r2SCAN with spin–orbit coupling gives hole transport in chalcopyrite-type BeSiP2 a Seebeck coefficient at 900 K and a carrier concentration of 1e+18 cm⁻³ of 695 μV K⁻¹, a Seebeck coefficient at 900 K and a carrier concentration of 1e+19 cm⁻³ of 497 μV K⁻¹, a Seebeck coefficient at 900 K and a carrier concentration of 1e+20 cm⁻³ of 302 μV K⁻¹ and a Seebeck coefficient at 900 K and a carrier concentration of 1e+21 cm⁻³ of 126 μV K⁻¹.